Simulation summary

Q: What does r2SCAN+rVV10 give for C16H11BrCl2O2 (P-1)?
A: The electron occupation of the 4p subshell per bromine atom is 5.0, the mean energy of the filled bromine 4p states measured from the valence band edge is -2.55 eV, the electron occupation of the 3p subshell per chlorine atom is 5.1 and the mean energy of the filled chlorine 3p states measured from the valence band edge is -3.54 eV.

Q: What does r2SCAN give for V4Rh5As5 (I-4)?
A: The electron occupation of the 4p subshell per arsenic atom is 3.7 and the mean energy of the filled arsenic 4p states measured from the valence band edge is -3.56 eV.